{"formula": "Ta3Nb3Pt2", "sg": "R32", "case": "(10-10) surface, 4.2 Å film", "xc": "PBEsol", "vacuum work function [eV]": 4.05}
{"formula": "rhombohedral LaFeSi2", "sg": "R-3m, #166", "case": "(11-20) surface plane, 7.8 Å thick film", "xc": "v2-sregTM", "remark": "doubtful", "vacuum work function [eV]": 3.66}